Computed values

Formula & Space group & Case & Functional & Remark & Result \\
\hline
NaHg & Cmcm & (0 0 1) surface, film thickness 7.7 Å & PBEsol & - & ⟨d$_{NN}$⟩ 3.042 Å; separation of the film's two opposite outermost atomic planes 5.500 Å; closest atom–atom distance 2.929 Å \\
CoCuSn$_{6}$ & R$\bar{3}$ & (10$\bar{1}$0) surface, film thickness 3.5 Å & PBEsol & - & ⟨d$_{NN}$⟩ 2.490 Å; separation of the film's two opposite outermost atomic planes 2.848 Å; closest atom–atom distance 2.353 Å \\
PrCoGe3 & I4mm & (100) surface, 4.2 Å film & PBEsol & doubtful & ⟨d$_{NN}$⟩ 2.474 Å; separation of the film's two opposite outermost atomic planes 2.886 Å; closest atom–atom distance 2.322 Å \\
PtCu$_{2}$Al & I$\bar{4}$m2 & (1 0 0) surface, film thickness 5.6 Å & r²SCAN & - & ⟨d$_{NN}$⟩ 2.559 Å; separation of the film's two opposite outermost atomic planes 3.705 Å; closest atom–atom distance 2.539 Å \\
La2Pd2SiAs & P-6m2 & (11-20) surface, 8.6 Å film & r²SCAN & - & ⟨d$_{NN}$⟩ 2.650 Å; separation of the film's two opposite outermost atomic planes 6.821 Å; closest atom–atom distance 2.429 Å \\
Ni$_{5}$Ga$_{2}$Sb & I4/mmm & (1 0 0) surface, film thickness 5.6 Å & r²SCAN & - & ⟨d$_{NN}$⟩ 2.431 Å; separation of the film's two opposite outermost atomic planes 4.196 Å; closest atom–atom distance 2.339 Å \\
BaZnOS & P3m1 & (11$\bar{2}$0) surface, film thickness 8.0 Å & HSE06 & - & ⟨d$_{NN}$⟩ 2.138 Å; separation of the film's two opposite outermost atomic planes 6.187 Å; closest atom–atom distance 1.849 Å \\
W$_{4}$Mo$_{2}$C$_{3}$ & Cm & (0 1 0) surface, film thickness 18.0 Å & r²SCAN & - & ⟨d$_{NN}$⟩ 2.084 Å; separation of the film's two opposite outermost atomic planes 16.61 Å; closest atom–atom distance 1.992 Å \\
Rh$_{4}$Co & I4/m & (1 1 0) surface, film thickness 8.3 Å & r²SCAN & - & ⟨d$_{NN}$⟩ 2.564 Å; separation of the film's two opposite outermost atomic planes 7.313 Å; closest atom–atom distance 2.537 Å \\
KAu3Sn3 & Pmmn & (100) surface, 11.6 Å film & r²SCAN & - & ⟨d$_{NN}$⟩ 2.864 Å; separation of the film's two opposite outermost atomic planes 9.968 Å; closest atom–atom distance 2.711 Å \\
TaMoReS6 & Cm & sheet, 2 layers & HSE06+D3 & - & ⟨d$_{NN}$⟩ 2.383 Å; height difference Δz between the highest and lowest atoms 9.480 Å; mean spacing of neighbouring layers 6.326 Å \\
V & Im-3m & (001) surface, 7.4 Å film & PBEsol & - & ⟨d$_{NN}$⟩ 2.475 Å; separation of the film's two opposite outermost atomic planes 5.558 Å; closest atom–atom distance 2.450 Å \\